Computed values

Formula & System & Method & Remark & QCC C_Q for Zn-67 [MHz] \\
\hline
InGaZnO$_4$ in the amorphous phase & Zn atom (bonded to 5 O; 3.67 Å from the defect) at an O vacancy (charge 0; the missing O was bonded to 2 In and 2 Ga; nearest metals In at 1.6 Å, Ga at 2.0 Å, Ga at 2.4 Å, In at 2.6 Å and Zn at 2.9 Å) & LAK on r2SCAN geometries & such values missed their lab check; a learned potential made the glass & 20.9 \\